According to HSE06, In on Hf's site next to N on O's site in monoclinic HfO2 (P21/c) (charge +3, spin 1/2, on the O site with 3 Hf at a mean 2.08 Å, about C1 symmetry, nucleus: Hf with 6 O at 2.06 to 2.16 Å and 1 N at 2.43 Å, 2.43 Å from the atom with the most spin) has a spin density integrated over the atom's Voronoi cell of -0.005 electrons, an integrated p spin density inside the atomic PAW sphere of -0.001 electrons and a d contribution to the site's PAW-sphere spin magnetisation of -0.004 electrons.

According to PBEsol on HSE06 geometries, interstitial Ir in 4H-SiC (P63mc) (4H polytype, charge +2, spin 1/2, about Cs symmetry, nucleus: Si with 4 C at 1.85 to 1.94 Å, 2.68 Å from the atom with the most spin) (remark: this charge is never the stable one; sensitive to the k-mesh) has a spin density integrated over the atom's Voronoi cell of 0.009 electrons.